Calculated properties

* orthorhombic holmium copper oxide Ho<sub>2</sub>CuO<sub>4</sub> (Cmce): DFT-r2SCAN (remark: 4f moments left out) net magnetic moment 0.0 μB per atom
* HfW2O6 (P21/c): r2SCAN+rVV10 volume 11 Å³ per atom
* Tl2S (P-3m1), (0001) surface: r2SCAN+rVV10 surface energy 0.2 J/m²
* orthorhombic AsCsMn<sub>4</sub>S<sub>3</sub> (Cmcm), (010) face: DFT-r2SCAN surface energy 0.2 J/m²
* rhombohedral sodium ferrite (NaFeO<sub>2</sub>) (R32), (01-12) face: DFT-r2SCAN surface energy 0.7 J/m²
* monoclinic AgC<sub>2</sub>F<sub>12</sub>Fe<sub>2</sub>O<sub>4</sub>Sn (C2/m): r2SCAN+rVV10 bulk modulus 46 GPa
* tetragonal LaCuAl<sub>3</sub> intermetallic (I4mm): DFT-r2SCAN net magnetic moment 0.0 μB per atom
* orthorhombic magnesium tetraborate (MgB<sub>4</sub>O<sub>7</sub>) (Iba2): r2SCAN+rVV10 volume 10 Å³ per atom
* MoFe3Au3ZnSn (P4mm): DFT-r2SCAN energy above competing phases 71 meV/atom, cohesive energy 3.86 eV/atom, states at Fermi level 0.48 per eV per atom
* tetragonal cesium titanium oxide CsTiO<sub>2</sub> (I-42d): r2SCAN+U bulk modulus 52 GPa
* CrWO4 (C2/m): DFT-HSE06 computed least direct gap 2.01 eV, density 7.99 g/cm³, energy above competing phases -26 meV/atom
* triclinic rhodium vanadium oxide RhV<sub>2</sub>O<sub>5</sub> (P1): r2SCAN+U density 5.67 g/cm³
* tetragonal gold titanium silicide Au<sub>2</sub>TiSi (I4/mmm): DFT-r2SCAN volume 16 Å³ per atom
* Hg2Cd3Se5 (P3121): r2SCAN+rVV10 formation energy -0.5 eV per atom
* Mn2Sn (P63/mmc): DFT-r2SCAN bulk modulus 69 GPa
* orthorhombic palladium titanium oxide PdTiO<sub>2</sub> (Pmma): r2SCAN+U+rVV10 formation energy -2.4 eV per atom
* monoclinic Cl<sub>3</sub>O<sub>3</sub>PSn (C2/m): DFT-r2SCAN density 2.92 g/cm³, energy above competing phases 25 meV/atom, cohesive energy 4.06 eV/atom
* orthorhombic W<sub>3</sub>Ni intermetallic (Cmmm): DFT-r2SCAN volume 15 Å³ per atom
* LiCN (Cmcm): DFT-r2SCAN formation energy -0.2 eV per atom [experiment: LiCN (Pnma): formation enthalpy -121 kJ/mol]
* orthorhombic cadmium beryllium selenide CdBeSe<sub>2</sub> (Pna2<sub>1</sub>): DFT-HSE06 computed least direct gap 2.87 eV
* rhombohedral iron beryllium boride Fe<sub>2</sub>Be<sub>15</sub>B<sub>2</sub> (R-3m): DFT-r2SCAN net magnetic moment 0.0 μB per atom
* BaZrWN4 (Pna21): DFT-r2SCAN net magnetic moment 0.0 μB per atom
* orthorhombic LiN<sub>2</sub>P (Pna2<sub>1</sub>): DFT-r2SCAN density 2.94 g/cm³, energy above competing phases -213 meV/atom, cohesive energy 4.60 eV/atom
* BaGeIrO6 (P-31c): DFT-r2SCAN volume 15 Å³ per atom